Calculations on an O atom (neighbours Ga at 1.82 Å (which has 4 O), Ga at 1.83 Å (4 O); 3.11 Å from the defect) at an O vacancy (charge 0; the missing O was bonded to 2 In, 1 Ga and 1 Zn; nearest metals Ga at 2.0 Å, Zn at 2.5 Å, In at 2.6 Å, In at 2.9 Å and Zn at 3.3 Å) in low-density amorphous InGaZnO₄ (4.75 g/cm³) (spectral broadening 1 eV, measured ZnO peak used as the energy calibration standard) with r²SCAN with a full core hole (remark: not checked against measurements; a learned potential made the glass) yield a peak cross-section of the O K-edge absorption (1st of 2 peaks) of 1.05 Mb and a peak cross-section of the O K-edge absorption (2nd of 2 peaks) of 0.48 Mb.

Calculations on an O atom (neighbours Ga at 1.83 Å (which has 4 O), Zn at 1.86 Å (4 O), In at 2.17 Å (6 O); 2.95 Å from the defect) at an O vacancy (charge 0; the missing O was bonded to 2 In and 1 Zn; nearest metals In at 1.6 Å, In at 2.3 Å, Ga at 2.8 Å, Zn at 2.9 Å and Ga at 3.4 Å) in amorphous phase of In-Ga-Zn-O with 3:2:1 cation stoichiometry (spectral broadening 1 eV, measured ZnO peak used as the energy calibration standard) with r²SCAN with a full core hole (remark: not checked against measurements; a learned potential made the glass) yield a peak cross-section of the O K-edge absorption (1st of 4 peaks) of 1.09 Mb, a peak cross-section of the O K-edge absorption (2nd of 4 peaks) of 0.86 Mb, a peak cross-section of the O K-edge absorption (3rd of 4 peaks) of 0.42 Mb and a peak cross-section of the O K-edge absorption (4th of 4 peaks) of 0.37 Mb.